HISS run on MgNaAsO4 (space group I-4) finished: theoretical smallest valence-to-conduction band gap at the same k-point = 7.092 eV
PBEsol on HSE06 bands with spin–orbit coupling run on YScIn2N4 (space group P4mm), -3% uniaxial strain along [001] (remark: doubtful) finished: μn (directional avg., T = 300 K) = 100.3 cm²/Vs, longitudinal electron mobility (parallel to stress, 300 K) = 0.002 cm²/Vs, mean transverse electron mobility (⊥ to the loading axis, 300 K) = 150.4 cm²/Vs, 300 K mobility of holes in the loading direction = 81.75 cm²/Vs
hybrid DFT (HSE06) run on Ga2ZnSe4 (space group P-42m) finished: lowest q = 0 optical phonon frequency ν_opt (minus sign if imaginary) = 77.54 1/cm
hybrid DFT (HSE06) run on ordered Al0.6Ga0.4P0.2As0.8 (space group Imm2), at 1 gigapascals finished: lowest q = 0 optical phonon frequency ν_opt (minus sign if imaginary) = 70.62 1/cm
DD-PBE0 run on ordered CsNa0.5Li0.5S (space group P-4m2) finished: theoretical VBM–CBM gap = 4.3 eV
hybrid DFT (HSE06) run on AlBaSiN3 (space group P21) finished: atomic volume = 13 Å³/atom
rVV10 run on HfZr3I8 (space group R3m) finished: me* = 0.53 m_e
DFT (PBEsol) run on NbPd (space group Pmma) finished: atomic volume = 16 Å³/atom
hybrid DFT (HSE06) run on ordered Cd0.75Zn0.25Se0.75Te0.25 (space group Cm) finished: theoretical VBM–CBM gap = 1.3 eV
DFT (r2SCAN) run on Al3Rh4Ti (space group P4/mmm) finished: cell length a = 4.249 angstrom, lattice parameter c = 6.030 angstrom, crystallographic density Dx = 8.242 g/cc, mean distance to the closest neighbouring atom = 2.600 angstrom
PET-MAD-S 1.6 (machine-learned potential) run on VW3CN (space group Imm2) finished: atomic volume = 12 Å³/atom
vdW-DF3-opt2 run on GeSnO (space group P3m1) finished: density of states within about 0.2 eV of the Fermi energy = 0.586 states/eV per atom, ⟨vF⟩ = 5.936 10⁵ m/s
HSE06+D3(BJ) run on PCl2Br (space group P1) finished: lowest q = 0 optical phonon frequency ν_opt (minus sign if imaginary) = 46.79 1/cm
HSEsol run on SnZrScC (space group P-3m1) finished: lowest q = 0 optical phonon frequency ν_opt (minus sign if imaginary) = 67.04 1/cm
hybrid DFT (HSE06) run on ordered Mg0.4Cd0.6S0.6Te0.4 (space group R3m), uniaxially strained by -1.6% along [11-20] (remark: without LO-TO splitting) finished: top zone-centre optical mode = 370 1/cm
DFT (PBEsol) run on CuSrGe2 (space group R-3m) finished: atomic volume = 21 Å³/atom
DFT (r2SCAN) run on HfNbCSn (space group P-6m2) finished: 300 K lattice-scattering resistivity in the basal plane = 31.23 μΩ cm, phonon-limited electrical resistivity ρc at 300 K = 98.72 μΩ cm, electron-phonon coupling parameter = 0.898, conduction-electron mean free path at 300 K = 3.825 nm
DFT (r2SCAN) run on PbO2 (space group I41/amd), -3% biaxial strain parallel to (100) finished: strain energy = 20.61 meV/atom, average in-plane stress (tensile positive) = -7.301 GPa
hybrid DFT (HSE06) run on Sr3Sb2O8 (space group R-3m) finished: theoretical smallest valence-to-conduction band gap at the same k-point = 4.514 eV
DFT (PBEsol) run on ordered Rb0.5K0.5AuSe0.25S0.75 (space group Imm2) finished: incompressibility = 15 GPa
r2SCAN+rVV10 run on MoZrSe3Te (space group P3m1), -1% biaxial strain parallel to (0001) (remark: without LO-TO splitting) finished: top zone-centre optical mode = 332 1/cm
DFT (PBEsol) run on In3Ga2P4Sb (space group R3m) finished: incompressibility = 64 GPa
hybrid DFT (HSE06) run on ordered PbS0.8Te0.2 (space group R-3m), -2% biaxial strain parallel to (11-20) finished: theoretical VBM–CBM gap = 0.6 eV
PBEsol+D3 run on Ba3Sb2O8 (space group R-3m), -1.2% biaxial strain parallel to (0001) finished: strain energy = 1.805 meV/atom, average in-plane stress (tensile positive) = -1.466 GPa
HSE06+D3 run on SiBr4 (space group I-42m) finished: theoretical VBM–CBM gap = 5.5 eV
HSE03 run on Rb3CuI2 (space group Immm) finished: atomic volume = 51 Å³/atom
DFT (PBEsol) run on Sc2OS (space group R-3m) finished: crystallographic density Dx = 4.153 g/cc, mean distance to the closest neighbouring atom = 2.328 angstrom, cell length a = 3.354 angstrom, lattice parameter c = 16.99 angstrom, O-site bond length averaged over the 6 nearest neighbours = 2.248 angstrom
DFT (r2SCAN) run on SiN2 (space group Pa-3), uniaxially strained by -2% along [111] finished: lowest q = 0 optical phonon frequency ν_opt (minus sign if imaginary) = 422.5 1/cm, one-third of the trace of the high-frequency dielectric tensor = 5.164, n∞ (orientational average) = 2.272, optical birefringence (extraordinary minus ordinary) = -0.026
hybrid DFT (HSE06) run on ordered Hf0.25Ti0.75 (space group P4/mmm) finished: density of states within about 0.2 eV of the Fermi energy = 1.145 states/eV per atom, ⟨vF⟩ = 3.994 10⁵ m/s
DFT (r2SCAN) run on AlSbO4 (space group Cmmm) finished: lowest q = 0 optical phonon frequency ν_opt (minus sign if imaginary) = 165.4 1/cm, lattice thermal conductivity at 300 K, averaged over x, y and z = 47.28 W/m-K, isotopically pure lattice thermal conductivity κ_pure at 300 K, averaged over x, y and z = 47.80 W/m-K
SCAN run on BaCa2P2 (space group P-3m1), +1.5% uniaxial strain along [11-20] finished: theoretical smallest valence-to-conduction band gap at the same k-point = 1.823 eV
AM05 run on MnIrPtAu (space group Pmmm) finished: density of states within about 0.4 eV of the Fermi energy = 0.913 states/eV per atom, maximum local spin moment = 3.609 Bohr magnetons